| Crystal | Symmetry | Case | Method | Remark | Net magnetic moment [μB/atom] | experimental value |
|---|---|---|---|---|---|---|
| Mo₂O₆V (001) surface | P4₂/mnm, No. 136 | t_film = 8.3 Å | BEEF-vdW | doubtful: the cell's symmetry or starting geometry may have kept it from a lower structure | 0.16 | - |
| Fe₅Mn₃ | Pmm2, No. 25 | - | DFT-LDA | - | 0.00 | - |
| Al₅CoCu₂Ni₂ (110) surface | P4mm, No. 99 | t_film = 8.2 Å | optPBE-vdW | - | 0.03 | - |
| NbNiSi₂ | P4/nmm, No. 129 | - | SOGGA | - | 0.05 | - |
| ScCo2Sn | P4/mmm | - | WC | - | 0.22 | ScCo2Sn (Fm-3m): saturation moment per atom = 0.255 μB (at 4.2 or 5 K) |
| Ni₅PdPt₄ (110) surface | P4/mmm, No. 123 | t_film = 7.6 Å | r2SCAN meta-GGA | - | 0.69 | - |
| CoPtZn2 | Fm-3m | (110) surface, 6.2 Å film | HSE06 hybrid DFT | - | 0.47 | - |
| monoclinic wolframite-type CuO₄W | - | - | DFT (PBEsol) | not the ground state | 0.17 | - |
| N₂TeU₂ (101) surface | I4/mmm, No. 139 | t_film = 7.3 Å | HSE06 hybrid DFT | - | 0.80 | - |
| IrNi₅ (101̄0) surface | P6̄2m, No. 189 | t_film = 3.8 Å | HSE03 | - | 1.03 | - |
| MoIr2Co | I4/mmm | - | mBEEF | - | 0.46 | - |
| VSn2 | - | (0001) film, about 7 Å thick, with Pb for the outermost Sn | HSE12s | - | 1.14 | - |
| CoIrSc₂ | Fm3̄m, No. 225 | - | HSE06 hybrid DFT | - | 0.10 | - |
| CoFe₃Sn₄ | Im3̄m, No. 229 | - | DFT (PBEsol) | not the ground state | 0.22 | - |
| Ti4VIr3 | I4/mmm | (100) surface, 6.5 Å film | r2SCAN meta-GGA | - | 0.46 | - |
| CdCs₄F₈Fe | Cmmm, No. 65 | - | DFT-LDA | - | 0.29 | - |
| L12-ordered CoPt₃ (111) surface | - | t_film = 6.6 Å | SCAN+rVV10 | - | 0.78 | - |
| Gd2CCl | R-3m | - | BEEF-vdW | - | 3.55 | - |
| O₃ScV (112̄0) surface | R3̄, No. 148 | t_film = 5.1 Å | DFT (PBEsol) | - | 0.40 | - |
| Cd₄FeOSe₄ | I4̄, No. 82 | - | r2SCAN+rVV10 | - | 0.40 | - |
| CsCl-type AlDy (110) surface | - | t_film = 5.0 Å | r2SCAN meta-GGA | - | 2.51 | - |
| CrFe₂Rh₃ (010) surface | Cmmm, No. 65 | t_film = 11.2 Å | r2SCAN meta-GGA | doubtful | 1.28 | - |
| IrNiSrZn | - | (112̄0) slab, ~8 Å thick, outermost Ir replaced by Ru | HSE06 hybrid DFT | - | 0.35 | - |
| O₁₂Ta₄TiV | Cm, No. 8 | - | r2SCAN meta-GGA | - | 0.27 | - |